First-principles data

- a-In–Ga–Zn–O with cation ratio In:Ga:Zn = 4:2:3, H on metal at an O vacancy holding two H (charge +2): HSE06 on r2SCAN geometries (remark: such values missed their lab check, which had only other elements; a learned potential made the glass) arithmetic mean of the ²H C_Q magnitudes at 6 sites 0.051 MHz, ²H quadrupole coupling e²qQ/h (C_Q), smallest magnitude among 6 sites 0.028 MHz, max. absolute ²H QCC (C_Q, 6 sites) 0.073 MHz, 1σ width of the distribution of ²H quadrupolar coupling (C_Q) magnitudes over 6 sites 0.020 MHz
- reaction Ir(cod)Cp(g) + 13/2 N2H4(g) → Ir(s) + 13 HCN(g) + 15 H2(g), cod: 1,5-cyclooctadiene: r2SCAN+rVV10//rev-vdW-DF2 (remark: this method missed its lab check, putting depositions too far uphill) reaction energy (electronic) 17.24 eV, reaction Gibbs energy at 200 °C with all gaseous species at partial pressures of 1 bar -0.91 eV, reaction Gibbs energy at 300 °C with all gaseous species at partial pressures of 1 bar -3.83 eV, reaction Gibbs energy at 400 °C with all gaseous species at partial pressures of 1 bar -6.80 eV
- Ge in place of one Si atom 0.6 Å below the Si-terminated hexagonal MoSi2(10-11) surface: BEEF-vdW on rescaled rev-vdW-DF2 geometries (remark: the same calculation in rev-vdW-DF2 missed its lab check on pure metals) E_sub (Ge replacing Si, solid Ge and Si as references) -0.08 eV, ΔE_seg (this site minus the equivalent site at 4.5 Å depth) -0.82 eV
- Al0.67Sc0.33N (wurtzite), Lu content 2.08% of cation sites, cell and ions relaxed to zero stress, single Al31Sc16LuN48 SQS cell: r2SCAN+rVV10 average Bader charge per Al atom 2.49 e, average Bader charge per Sc atom 1.88 e, average Bader charge per Lu atom 1.90 e, average Bader charge per N atom -2.28 e
- gas-phase dissociative electron attachment e⁻ + InMe(NMe2) → InMe + NMe2⁻: r2SCAN-D4//ωB97X-D3(BJ) (remark: not checked against measurements) thermodynamic energy threshold E_thr at 0 K 0.66 eV
- amorphous SiO2 with 4.1 OH per nm², carrying the product of O-H* + Ru(EtCp)(dmpd) → O-Ru(EtCp)* + Hdmpd, reaction Ru(EtCp)* + H2 → RuH(EtCp)* + H* (with that H on an atom that held the fragment), lateral cell area: 1.45 nm²: optB88-vdW//r2SCAN+rVV10 (remark: not checked against measurements; one patch of a glass that a learned potential made; the precursor's own reaction is doubtful; the product is barely a minimum; the reference surface isn't in its lowest form; the reference surface relaxed to a lower form; the slab has a lower form) ΔE, separated reactants → adsorbed products 0.55 eV
- short-circuited metal-insulator-metal stack (metal: Pt(111), insulator: wurtzite GaN(0001)), 8 cation layers, fcc platinum pseudomorphic to the film, single ferroelectric domain, abrupt junctions: self-consistent HSE06 on r2SCAN+rVV10 geometries (remark: not checked against measurements; a hybrid is unreliable in the metal) through-thickness electric field in the film (positive along P, negative against it) 0.4 MV/cm
- reaction Ru(Me-amd)2(CO)2(g) → Ru(s) + 1/2 C2H4(g) + 4 HCN(g) + 2 CO(g) + 3 CH4(g), Me-amd: N,N'-dimethylacetamidinate: RPBE//rev-vdW-DF2 (remark: this method missed its lab check, putting depositions too far uphill) reaction energy (electronic) 4.21 eV, reaction Gibbs energy at 200 °C with all gaseous species at partial pressures of 1 bar -2.48 eV, reaction Gibbs energy at 300 °C with all gaseous species at partial pressures of 1 bar -3.71 eV, reaction Gibbs energy at 400 °C with all gaseous species at partial pressures of 1 bar -4.94 eV